Calculations on hexagonal NaSnP (#186) with DFT-PBE (remark: doubtful) yield a direction-averaged optical dielectric constant of 10.52 and a long-wavelength index of refraction (isotropic average) of 3.243. Calculations on K2Be2AsSb (P-6m2) with DFT-PBEsol (remark: doubtful) yield a direction-averaged optical dielectric constant of 7.636 and a long-wavelength index of refraction (isotropic average) of 2.763. Calculations on Bi2S3 (R-3m) with PBE+D3(BJ) (remark: doubtful) yield a direction-averaged optical dielectric constant of 14.45 and a long-wavelength index of refraction (isotropic average) of 3.802. Measurements on Bi2S3 (orthorhombic, Pnma) find an electronic permittivity of 10.9. Calculations on In2AlP2As (P3m1) (at 2 GPa) with DFT-PBE (remark: doubtful) yield a direction-averaged optical dielectric constant of 10.61 and a long-wavelength index of refraction (isotropic average) of 3.257.